## HfTa2AlC2 (space group P63/mmc), face: (0 0 1)
r2SCAN meta-GGA results
surface energy of the most stable (001) termination: 1.99 J m-2
work function of the most stable (001) termination: 4.14 eV

## Sc<sub>5</sub>Se<sub>6</sub> (space group C2/m)
r²SCAN+rVV10 results
ρ<sub>calc</sub>: 4.90 g/cm^3
energy relative to competing phases: -24 meV per atom
E<sub>coh</sub>: 5.35 eV/atom
electronic DOS g(E<sub>F</sub>): 0.47 per eV per atom